[r²SCAN with spin–orbit coupling] W2NiB2 (tungsten nickel boride) (space group Immm), r²SCAN geometry, a < b < c setting: average Fermi velocity = 3.41 ×10⁵ m/s